Computed values

When electrons in SrAs2O6 (P-31m) is calculated with r²SCAN + SOC, the peak relaxation-time-normalized power factor at 300 K is 2.8 ×10¹⁰ W/(m K² s), the peak relaxation-time-normalized power factor at 600 K is 7.7 ×10¹⁰ W/(m K² s) and the peak relaxation-time-normalized power factor at 900 K is 14 ×10¹⁰ W/(m K² s).
When free carriers (electrons) in barium calcium silicide BaCaSi (Pnma, no. 62) is calculated with r²SCAN + SOC (remark: The undoped crystal's own electrons and holes change the coefficient by 10 μV/K or more up to 10¹⁸ per cm³ at 600 K and up to 10¹⁹ at 900 K, and the second set's often at heavier doping and lower temperature too. Those values hang on the gap, and on giving electrons and holes the same relaxation time. r2SCAN usually makes a gap too narrow. HSE06 gives these bands a gap of 0.68 eV), the (PF/τ)_max (600 K, abs(S) ≥ 100 μV/K) is 8.5 ×10¹⁰ W/(m K² s).
We ran HSE06 + SOC on free carriers (electrons) in potassium mercury antimonide KHgSb (P63/mmc, no. 194) and found that its peak relaxation-time-normalized power factor at 300 K is 4.5 ×10¹⁰ W/(m K² s), its peak relaxation-time-normalized power factor at 600 K is 13 ×10¹⁰ W/(m K² s) and its peak relaxation-time-normalized power factor at 900 K is 22 ×10¹⁰ W/(m K² s).
We ran r²SCAN + SOC on free carriers (electrons) in MgTiTeO6 (P-31c, no. 163) and found that its peak relaxation-time-normalized power factor at 300 K is 5.6 ×10¹⁰ W/(m K² s), its peak relaxation-time-normalized power factor at 600 K is 15 ×10¹⁰ W/(m K² s) and its peak relaxation-time-normalized power factor at 900 K is 19 ×10¹⁰ W/(m K² s).
We ran r²SCAN + SOC on holes in Ba2SrO3 (Fddd) and found that its peak relaxation-time-normalized power factor at 300 K is 42 ×10¹⁰ W/(m K² s), its peak relaxation-time-normalized power factor at 600 K is 56 ×10¹⁰ W/(m K² s) and its peak relaxation-time-normalized power factor at 900 K is 62 ×10¹⁰ W/(m K² s).
When holes in SrCu2GeSe4 (Ama2, no. 40) is calculated with r²SCAN + SOC (remark: The undoped crystal's own electrons and holes change the coefficient by 10 μV/K or more up to 10¹⁹ per cm³ at 900 K, and the second set's often at heavier doping and lower temperature too. Those values hang on the gap, and on giving electrons and holes the same relaxation time. r2SCAN usually makes a gap too narrow. HSE06 gives these bands a gap of 1.70 eV), the peak relaxation-time-normalized power factor at 300 K is 8.3 ×10¹⁰ W/(m K² s), the peak relaxation-time-normalized power factor at 600 K is 21 ×10¹⁰ W/(m K² s) and the peak relaxation-time-normalized power factor at 900 K is 30 ×10¹⁰ W/(m K² s).
We ran r²SCAN + SOC on free carriers (electrons) in Ag2BeGeS4 (I-4, no. 82) and found that its peak relaxation-time-normalized power factor at 300 K is 5.6 ×10¹⁰ W/(m K² s), its peak relaxation-time-normalized power factor at 600 K is 16 ×10¹⁰ W/(m K² s) and its peak relaxation-time-normalized power factor at 900 K is 26 ×10¹⁰ W/(m K² s).
When holes in rock-salt sodium iodide is calculated with r²SCAN + SOC, the peak relaxation-time-normalized power factor at 300 K is 10 ×10¹⁰ W/(m K² s), the peak relaxation-time-normalized power factor at 600 K is 30 ×10¹⁰ W/(m K² s) and the peak relaxation-time-normalized power factor at 900 K is 50 ×10¹⁰ W/(m K² s).
When electrons in SrAg2SnSe2S2 (C2) is calculated with r²SCAN + SOC (remark: The undoped crystal's own electrons and holes change the coefficient by 10 μV/K or more up to 10¹⁸ per cm³ at 600 K and up to 10¹⁹ at 900 K, and the second set's often at heavier doping and lower temperature too. Those values hang on the gap, and on giving electrons and holes the same relaxation time. r2SCAN usually makes a gap too narrow. HSE06 gives these bands a gap of 0.83 eV), the (PF/τ)_max (300 K, abs(S) ≥ 100 μV/K) is 2.3 ×10¹⁰ W/(m K² s), the (PF/τ)_max (600 K, abs(S) ≥ 100 μV/K) is 6.1 ×10¹⁰ W/(m K² s) and the (PF/τ)_max (900 K, abs(S) ≥ 100 μV/K) is 12 ×10¹⁰ W/(m K² s).
When holes in Bi2MgO4 (C2/m) is calculated with r²SCAN + SOC, the peak relaxation-time-normalized power factor at 300 K is 11 ×10¹⁰ W/(m K² s), the peak relaxation-time-normalized power factor at 600 K is 30 ×10¹⁰ W/(m K² s) and the peak relaxation-time-normalized power factor at 900 K is 44 ×10¹⁰ W/(m K² s).
When electrons in Sr3P6O6N8 (P-3) is calculated with r²SCAN + SOC, the peak relaxation-time-normalized power factor at 300 K is 5.7 ×10¹⁰ W/(m K² s), the peak relaxation-time-normalized power factor at 600 K is 13 ×10¹⁰ W/(m K² s) and the peak relaxation-time-normalized power factor at 900 K is 19 ×10¹⁰ W/(m K² s).
We ran HSE06 + SOC on holes in magnesium zinc telluride MgZnTe2 (P3m1, no. 156) and found that its (PF/τ)_max (300 K, abs(S) ≥ 100 μV/K) is 5.5 ×10¹⁰ W/(m K² s).